| Formula | System | Functional | Remark | Result |
|---|---|---|---|---|
| freestanding ZrO₂ membrane with (101) faces and 6 cation layers, derived from the tetragonal P42/nmc polymorph | indexed on a 3.6 × 3.6 × 5.2 Å cell, bare, doped with 1 Sn for Zr per 45 Å² cell, dopants in the outermost cation layer | r2SCAN+rVV10 | not checked against measurements; the k-mesh can miss a band edge | ionization energy of the surface near the dopants 7.13 eV; E_vac − E_VBM at the far surface 7.14 eV; electron affinity of the surface near the dopants 3.28 eV; electron affinity of the far surface 3.29 eV; calculated band gap (counting any surface states) 3.9 eV |
| a free-standing (-111) film of 6 cation layers cut from monoclinic (P21/c) ZrO2 | bare, doped with 1 N for O and 1 F for O per 44 Å² cell, dopants in the middle layers | one-shot HSE06 on r2SCAN+rVV10 orbitals and geometries | not checked against measurements; the k-mesh can miss a band edge | ionisation potential referenced to the higher of the two faces' vacuum levels 7.59 eV; surface ionization potential on the side where the vacuum level lies lower 7.48 eV; χ (face with higher E_vac) 2.58 eV; depth of the conduction band minimum below the lower of the two surface vacuum levels 2.46 eV; calculated band gap (counting any surface states) 5.0 eV |
| isolated slab of 6 cation layers cleaved from bulk Fm-3m fluorite CeO₂ parallel to (100) | in-plane lattice relaxed, with areas as cut, bare | HSE06 on r2SCAN+rVV10 geometries | this method missed its lab check; the k-mesh can miss a band edge | ionization energy (IE) from the bulk VBM to the mean vacuum level of the two faces 8.47 eV |
| free-standing GeO₂(001) (α-PbO₂-type parent phase, Pbcn, No. 60, thickness of 6 cation layers) | indexed on a 4.3 × 5.3 × 4.8 Å cell, bare | one-shot HSE06 on r2SCAN+rVV10 orbitals and geometries | this method missed its lab check; the k-mesh can miss a band edge | ionization energy (IE) from the bulk VBM to the mean vacuum level of the two faces 9.92 eV |
| substrate-free ultrathin film of anatase-type TiO₂ (parent space group I41/amd, (101) orientation, 6 cation layers) | 2×1 cell, bare, doped with 2 Sc for Ti and 1 O vacancy per 39 Å² cell, dopants in the second cation layer | one-shot HSE06 on r2SCAN+rVV10 orbitals and geometries | not checked against measurements; the k-mesh can miss a band edge | ionization energy of the surface near the dopants 7.84 eV; E_vac − E_VBM at the far surface 8.38 eV |
| a free-standing (100) film of 3 cation layers cut from polar orthorhombic (Pca21) Hf0.5Zr0.5O2 | polar axis c, Hf and Zr in alternate planes, bare | one-shot HSE06 on r2SCAN+rVV10 orbitals and geometries | not checked against measurements; it may have no barrier to the lower form; only metastable; the k-mesh can miss a band edge | ionization potential of the positively poled surface 7.94 eV; ionization energy of the negative polar surface 8.07 eV; E_vac − E_CBM at the positive polar face 2.98 eV; E_vac − E_CBM at the negative polar face 3.11 eV; calculated band gap (counting any surface states) 5.0 eV |
| a free-standing (-111) film of 6 cation layers cut from monoclinic (P21/c) ZrO2 | 2×1 cell, bare, doped with 2 Y for Zr and 1 O vacancy per 89 Å² cell, dopants in the outermost cation layer | one-shot HSE06 on r2SCAN+rVV10 orbitals and geometries | not checked against measurements; the k-mesh can miss a band edge | ionization energy of the surface near the dopants 7.12 eV; E_vac − E_VBM at the far surface 7.60 eV; electron affinity of the surface near the dopants 2.04 eV; electron affinity of the far surface 2.52 eV; calculated band gap (counting any surface states) 5.1 eV |
| substrate-free ultrathin film of anatase-type TiO₂ (parent space group I41/amd, (101) orientation, 6 cation layers) | 2×1 cell, bare, doped with 1 Sr for Ti and 1 O vacancy per 39 Å² cell, dopants in the middle layers | one-shot HSE06 on r2SCAN+rVV10 orbitals and geometries | not checked against measurements; the k-mesh can miss a band edge | ionisation potential referenced to the higher of the two faces' vacuum levels 8.44 eV; surface ionization potential on the side where the vacuum level lies lower 8.02 eV |